1. LiCrSe2 (P-3m1), (10-10) surface, 9.5 Å film: LDA+U IP 5.77 eV
2. Y5SbBi4 (Immm), (100) surface, 6.6 Å film: DFT (PBEsol) vacuum work function 3.86 eV
3. Pt3Al (No. 221): WC calculated band gap 0.00 eV
4. Cu2InSeS2 (Cc), (010) surface, 11.6 Å film: DFT (r2SCAN) nearest-neighbor distance averaged over all atoms 2.297 Å, z_max − z_min of the slab's atomic positions 10.07 Å, minimum nearest-neighbour distance 2.188 Å
5. La2YRh4Sb3 (No. 115), neutral Y-on-Rh antisite (Y_Rh) (site 2 of 3), calculated in a cell of 30 atoms: r²SCAN+D3(BJ)-ATM density of states N(E) averaged over approximately EF ± 0.4 eV 0.558 states/eV per atom
6. HfZr3S7Se (No. 156), Nb atom occupying a Zr lattice site (Nb_Zr) (site 1 of 3), on 1 of 9 sublattice sites: rev-vdW-DF2 (remark: doubtful: the moment doesn't fit the electron count, so bands are partly filled on this k-mesh) calculated electronic gap between occupied and empty levels 0.000 eV
7. ZrSn4S2Se8 (No. 156), Te atom occupying a Se lattice site (Te_Se) (site 5 of 8), on 1 of 24 sublattice sites: DFT (LDA) (remark: doubtful: it includes the strain energy of another functional's geometry) energy of substitution 0.58 eV
8. Co4NiCu3 (No. 166), neutral Ni-on-Cu antisite (Ni_Cu), calculated in a cell of 32 atoms: DFT (r2SCAN) density of states N(E) averaged over approximately EF ± 0.4 eV 0.815 states/eV per atom, spin polarization near EF -66.67 %, cell spin magnetic moment 32.09 μB, largest atomic spin magnetic moment 1.969 μB
9. Pb3Cd4S5Se2 (No. 1), Al atom occupying a Pb lattice site (Al_Pb) (site 3 of 3), on 1 of 6 sublattice sites: PET-MAD-S 1.6 (machine-learned potential) energy of substitution -0.66 eV
10. Nb2CoNi3 (P63/mmc), Fe substituting for Co, 1 in 6: DFT (PBEsol) energy of substitution 0.03 eV
11. CoPt2Ni2(11-20) surface (No. 160), thickness t = 7.9 Å: DFT (r2SCAN) vacuum work function 4.66 eV
12. HfTiAsP (No. 186), neutral Ti interstitial (Ti_i), 32-atom simulation cell, with respect to the elemental phases: DFT (r2SCAN) energy of formation 1.99 eV
13. Ca2MgZn3 (No. 166), neutral Zn interstitial (Zn_i), 24-atom simulation cell, with respect to the elemental phases: DFT (PBEsol) energy of formation -0.05 eV
14. Ga2Al4P3As3 (No. 25), neutral Ga-on-Al antisite (Ga_Al) (site 1 of 4), 24-atom simulation cell, with respect to the elemental phases: PET-MAD-S 1.6 (machine-learned potential) energy of formation 0.39 eV
15. InGa4NAs4 (Cm), (010) surface, 7.8 Å film: HISS+SOC calculated band gap 2.06 eV
16. KRuTeO6 (No. 149): DFT (PBEsol) (remark: not the ground state) aggregate shear-wave velocity VS 2.403 km/s, elastic-constant Debye temperature TD 320.2 K
17. Ga2AlBAs4(010) surface (No. 8), thickness t = 3.8 Å: HISS IP 6.12 eV
18. Ti6Ir7Al16 (No. 225), vanadium atom occupying a Ti lattice site, on 1 of 6 sublattice sites: DFT (PBEsol) density of states N(E) averaged over approximately EF ± 0.4 eV 0.462 states/eV per atom
19. L12 MnNi3, Cd atom occupying a Mn lattice site (Cd_Mn), on 1 of 8 sublattice sites: DFT (r2SCAN) energy of substitution 1.63 eV
20. Nb5Se2 (I4/mmm), sheet, 2 layers: DFT (r2SCAN) density of states N(E) averaged over approximately EF ± 0.2 eV 0.700 states/eV per atom
21. Ti4InGeN2(11-20) surface (No. 187), thickness t = 4.5 Å: DFT (r2SCAN) vacuum work function 3.50 eV
22. silicon(IV) selenide (SiSe2) (No. 122): DD-RSH-CAM calculated band gap 3.72 eV [lab value: SiSe2 (phase not stated): band gap = 2.4 eV]
23. FeAlGe (No. 129): PET-OMat-S (machine-learned potential) GH 72.25 GPa, polycrystalline Young's modulus (Hill) 182.4 GPa, stiffness matrix element C11 226.0 GPa, stiffness matrix element C12 50.69 GPa, stiffness matrix element C13 86.49 GPa, stiffness matrix element C33 263.2 GPa
24. Pd3In (Pm-3m), Sr substituting for In, 1 in 8: optPBE-vdW density of states N(E) averaged over approximately EF ± 0.4 eV 0.776 states/eV per atom
25. NiBi2O6(001) surface (No. 136), thickness t = 19.5 Å: DFT (LDA) (remark: doubtful: it includes the strain energy of another functional's geometry) specific surface energy 1.18 J/m2
26. Ti2Au(001) surface (No. 139), thickness t = 22.3 Å: DFT (r2SCAN) specific surface energy 2.95 J/m2
27. InGaTe, (11-20) film, about 8 Å thick, with Sc for the outermost In: hybrid DFT (HSE06) (remark: doubtful) vacuum work function 4.72 eV
28. La2MnIr4As3 (No. 21), Pb atom occupying an As lattice site (Pb_As) (4-fold site), on 1 of 9 sublattice sites: DFT (r2SCAN) (remark: not the ground state) a-axis lattice constant 5.947 Å, cell parameter along the b axis 5.945 Å, lattice constant c 10.71 Å, average distance from the dopant site to its 4 nearest neighbors 2.742 Å, change in average atomic volume 2.103 %
29. ZrNbSnS6 (P3m1), Se substituting for S (site 5 of 6), 1 in 24: r²SCAN+D3(BJ) a-axis lattice constant 3.577 Å, lattice constant c 17.64 Å, average distance from the dopant site to its 3 nearest neighbors 2.650 Å, change in average atomic volume 0.669 %
30. Ti8In(001) surface (No. 139), thickness t = 5.9 Å: vdW-DF-C09 vacuum work function 3.23 eV
31. NbIr3 (Pm-3m): vdW-DF-cx density of states N(E) averaged over approximately EF ± 0.4 eV 0.460 states/eV per atom
32. Si3GeC4 (Amm2): DFT (r2SCAN) B0 203 GPa